DFT results

| crystal | system | functional | remark | principal ¹³C hyperfine value (smallest in size) [MHz] | principal ¹³C hyperfine value (middle in size) [MHz] | principal ¹³C hyperfine value (largest in size) [MHz] | core-polarization part of the isotropic ¹³C hyperfine coupling [MHz] |
|---|---|---|---|---|---|---|---|
| 4H-SiC | Si self-interstitial (Siᵢ), 4H polytype, charge -1, spin 1/2, about C1 symmetry, nucleus: C with 4 Si at 1.79 to 1.94 Å, 1.85 Å from the atom with the most spin | HSE | this charge is never the stable one | 13.0 | 13.2 | 24.2 | -2.59 |